## AlCuSTe in Cc, No. 9, biaxially strained by +2% in the (001) plane
LDA results
computed bandgap: 1.04 eV

## Ge₄S₂Se₅Te in P3m1, No. 156
HSE06+D3(BJ) results
computed bandgap: 0.00 eV

## AgAl₃P₂Te₂ in P-4m2, No. 115
HSE results
computed bandgap: 1.28 eV

## Co2GeS4 in I-42m
TM results
computed bandgap: 0.90 eV

## MgSe₂Zn in R3m, No. 160, at 6 GPa
HSE results
computed bandgap: 3.13 eV

## Ag₂GeLaSi in I4mm, No. 107, +2.4% equibiaxial strain in (001), other strain components zero
r2SCAN-L results
computed bandgap: 0.00 eV

## KLaSSe in R3m, No. 160
r2SCANh results
computed bandgap: 3.29 eV

## InN₅Sc₂Y₂ in I4mm, No. 107
HSEsol results
computed bandgap: 1.18 eV

## CuIn2 in Fm-3m
PBEsol+SOC results
computed bandgap: 0.00 eV

## Mo₂S₃Se₃Ti in R3, No. 146, fixed Zr₂TiS₃Se₃ cell
HSE results
computed bandgap: 0.00 eV

## Al₂AsIn₂PSb₂ in Fmm2, No. 42, +2% strain along [100], no Poisson relaxation
HSEsol results
computed bandgap: 0.97 eV

## AsBiLu₂O₈ in C2, No. 5, biaxially strained by +2.4% in the (001) plane
GGA-PBEsol results
remark: doubtful: the cells may differ in a second way, such as a distortion that only some of them made, so their differences needn't come from the stated change
computed bandgap: 1.28 eV

## LiCuInAlTe4 in I-4, +3% uniaxial strain along [110]
LDA (VWN) results
computed bandgap: 0.98 eV

## LiCaCl3 in R3c
r2SCAN+D3(BJ)-ATM results
computed bandgap: 6.57 eV

## HfRuRhGa in F-43m, +4.5% biaxial strain in the (001) plane, other dimensions held
GGA-PBEsol results
computed bandgap: 0.00 eV

## CaGa₂Se₄ in I422, No. 97
GGA-PBEsol results
computed bandgap: 1.56 eV

## FeHfRuSi in Imm2, No. 44
TM results
computed bandgap: 0.48 eV

## HgMg₂O₃ in Pmmm, No. 47
HSE results
remark: doubtful
computed bandgap: 0.30 eV

## AsIn₂P in Pmn2₁, No. 31
HSE results
computed bandgap: 0.83 eV

## tetragonal BaO₂ in I4/mmm, No. 139, +1.5% strain along [110], no Poisson relaxation
r²SCAN results
computed bandgap: 2.70 eV

## Cs₄F₅Tl in I4, No. 79
optB88-vdW results
computed bandgap: 4.66 eV

## chalcopyrite MgSb₂Sn
r2SCAN+D3(BJ) results
computed bandgap: 0.74 eV

## MoPt₂ in Fd-3m, No. 227
WC results
computed bandgap: 0.00 eV

## ScZn₂ in P-3m1, No. 164
HSE results
computed bandgap: 0.00 eV

## SiTe in Cmc2₁, No. 36, biaxially strained by -2% in the (010) plane
HSE06+D3(BJ) results
computed bandgap: 1.02 eV
experiment: unstrained SiTe (amorphous): optical gap 1.24 eV (mobility edge to mobility edge transition, pump-probe reflectivity)

## N₆Sc₅Y in P2/m, No. 10
r2SCAN0 results
computed bandgap: 1.87 eV

## Cl₃I₃La₂ in P-6, No. 174
r²SCAN results
computed bandgap: 3.14 eV

## Cd3Mn3S2Se4 in P-3m1
HSE results
remark: not the ground state; doubtful
computed bandgap: 0.52 eV

## β-Li₃N
HSE results
computed bandgap: 2.30 eV
experiment: Li3N (P6/mmm): band gap 2.2 eV (300 K)

## In4AlSb5 in Imm2
B3LYP results
computed bandgap: 0.67 eV

## Cd₂Cl₇K₃ in I4/mmm, No. 139
LC-ωPBE results
computed bandgap: 9.17 eV

## AsIn₃P₂ in C222, No. 21
r²SCAN results
computed bandgap: 0.69 eV